Computed values

[PBE] SnGeO4 in P21/c, No. 14, biaxially strained by +1% in the (001) plane: longest distance from Sn to its first shell of neighbours = 2.104 Å, strain normal to the (001) plane = -0.682 %
[r²SCAN+D3(BJ)] SnGeO3 in C2/m, +1.5% biaxial strain in the (001) plane: longest distance from Sn to its first shell of neighbours = 2.140 Å
[PBE] epsilon-SnAg3 in Pmmn, No. 59, +0.8% axial strain in the [001] direction: longest distance from Sn to its first shell of neighbours = 3.056 Å, mean transverse strain = -0.322 %